Simulation summary

tetragonal ordered In0.75Ga0.25Se (No. 121), +0.5% equibiaxial strain in (001) by CHGNet 0.3.0 (machine-learned potential) -> cell volume per atom 28 Å³/atom